DFT results

r²SCAN predicts that Cl solute at the Σ5(210)[001] STGB in fcc Rh (Γ = 1/0.81 atoms/nm²) (remark: not checked against measurements; the host has moments that may be an artifact) has an E_seg^FS (substitutional site in bulk Rh → as-cleaved surface site, negative = bound) of -5.03 eV.
r²SCAN gives Si at the coincidence interface of Rh(111) with β-Si3N4(0001) (one solute atom per 1.56 nm², matched at 25:3 surface cells, rotated by 30°, Si3N4 strained by 2% and 2%) (remark: not checked against measurements; an idealized interface, with no sites tried inside the Si3N4; the host has moments that may be an artifact; includes a transfer of charge that parted faces wouldn't have) a free-surface segregation energy of a solute from a substitutional site in bulk Rh to the Si₃N₄ fracture surface (negative if bound) of 1.48 eV.
r²SCAN predicts that Si at the coincidence interface of Rh(111) with Si-terminated 3C-SiC(111) (one solute per 0.75 nm² of interface, lattice-matched at 4:3 surface cells with a 30° twist, mismatch strain of 0.7% and 0.7% taken up by SiC) (remark: not checked against measurements; an idealized interface, with no sites tried inside the SiC; the conductor would break within itself first) has an E_seg^FS, solute from a bulk substitutional site in Rh to the Rh fracture surface (negative = binding) of -0.60 eV.
r²SCAN gives Ti at the coincidence interface of Rh(111) with N-terminated TiN(111) (one solute atom per 1.00 nm², matched at 16:13 surface cells, rotated by 13.9°, TiN strained by -0.4% and -0.4%) (remark: not checked against measurements; an idealized interface, with no sites tried inside the TiN; the host has moments that may be an artifact) a free-surface segregation energy of a solute from a substitutional site in bulk Rh to the TiN fracture surface (negative if bound) of -1.27 eV.
r²SCAN gives interfacial S in the Rh(111)/Al₂O₃(0001) coincidence interface (alpha polymorph of Al₂O₃, Al-terminated) (one solute per 0.75 nm² of interface, lattice-matched at 3:1 surface cells with a 30° twist, mismatch strain of -2.2% and -2.2% taken up by Al₂O₃) (remark: not checked against measurements; an idealized interface, with no sites tried inside the Al2O3; the cell's two interfaces act on each other across the thin layer; the host has moments that may be an artifact) an E_seg^FS, solute from a bulk substitutional site in Rh to the Rh fracture surface (negative = binding) of -3.52 eV.
r²SCAN predicts that Cl at the Rh(111)/TaN(0001) coincidence interface with Ta-terminated WC-type TaN (one solute per 1.00 nm² of interface, lattice-matched at 16:13 surface cells with a 13.9° twist, mismatch strain of 1.5% and 1.5% taken up by TaN) (remark: not checked against measurements; an idealized interface, with no sites tried inside the TaN; the host has moments that may be an artifact; the conductor would break within itself first) has a free-surface segregation energy of a solute from a substitutional site in bulk Rh to the TaN fracture surface (negative if bound) of -6.62 eV.
r²SCAN predicts that sulfur at the coincidence-lattice interface between the (111) face of Rh and the (0001) face of Ti (interfacial solute density of one atom per 1.00 nm², 16:13 surface cells in coincidence at 13.9°, titanium layer strained by 1.6% and 1.6%) (remark: not checked against measurements; an idealized interface, with no sites tried inside the Ti; a lower, rearranged form isn't counted; the conductor would break within itself first) has a ΔE_seg at the Ti fracture surface, referenced to the substitutional solute in bulk Rh (< 0 favors segregation) of -4.63 eV.